Calculated properties

Q: What does r2SCAN on HSE06 geometries give for a Si-on-Al substitution next to a N monovacancy in wurtzite aluminum nitride in #186 (charge -1, spin 1/2, about Cs symmetry, nucleus: N with 4 Al at 1.86 to 1.93 Å, 3.52 Å from the atom with the most spin, mean of 2 alike)?
A: The quadrupole coupling eQVzz/h of ¹⁴N is -0.23 MHz and the net spin on the atom (in its Voronoi cell) is 0.058 electrons.

Task: estimate the HSE06 on r2SCAN geometries result for an O atom (bonded to 2 In and 1 Ga; 3.35 Å from the defect) at interstitial H (charge +1; as a hydroxyl; nearest metals In at 2.6 Å, Ga at 2.7 Å, In at 2.7 Å, In at 2.8 Å and In at 2.8 Å) in amorphous phase of In-Ga-Zn-O with 3:1:1 cation stoichiometry (remark: such values missed their lab check; a learned potential made the glass).
Answer: quadrupole coupling C_Q of ¹⁷O 6.08 MHz

Q: What does r2SCAN+rVV10//rev-vdW-DF2 give for Co(tmeda)Cl2 adsorbed on Si-terminated CoSi2(111) precovered with 8.1 Cl per nm² (1.49 nm² cell, tmeda: tetramethylethylenediamine) (remark: the same calculation in rev-vdW-DF2 missed its lab check on clean surfaces; the surface itself rearranges)?
A: The adsorption energy (negative if bound) is -0.91 eV.

Q: What does r2SCAN+rVV10 give for an O atom (bonded to C and Si; one of 2 alike) of intact adsorbed Si(OEt)4 on adsorbate-free β-Si₃N₄(0001) (surface coverage 0.67 nm⁻²) (remark: the surface is metastable, as it has a lower form; partly dissociated, with a bond stretched by over 18%)?
A: The bond length O-C is 1.43 Å, the bond length O-Si is 1.63 Å and the height above the adsorbate-free surface's top heavy atom is 2.5 Å.